Computed values

Crystal; System; Method; Remark; one third of the trace of the ¹⁰¹Ru hyperfine tensor [MHz]; b(¹⁰¹Ru) [A∥ = a + 2b] [MHz]
monoclinic HfO2; Ru-for-Hf substitution (RuHf), charge +2, spin 1, about C1 symmetry, nucleus: Ru with 7 O at 1.85 to 2.13 Å, part of the defect and with the most spin; PBEsol on HSE06 geometries; "transition-metal guests' couplings missed their lab check; the orbital term is left out, and may be large"; 40.6; -8.14